Computed values

1. Bi₄GeTe₇ [No. 164]: AMSET without the carriers' screening of phonons (r²SCAN's bands fitted to HSE06's, with spin-orbit coupling) polar optical phonon scattering rate of holes in the pure crystal at 600 K 88.5 per ps